Calculated properties

When the etch step (*O)2SiF2 + H(g) → (*O)SiHF2 + *O• (H• breaking the Si-O back bond, from the Si side; once the site has reacted with 1 HF) on amorphous SiO2 with 4.1 OH per nm² (at a site with one Si that starts bonded to F at 1.57, F at 1.58, O at 1.60 and O at 1.61 Å, whose 1.61 Å bond breaks, 1.45 nm² cell) is calculated with r2SCAN+rVV10 (remark: its electronic state is in doubt; one patch of a glass that a learned potential made; one site of one small amorphous model; other bonds change too; the surface is metastable, as it has a lower form), the zero-point correction to the reaction energy (from the separated reactants to the product) is 0.22 eV.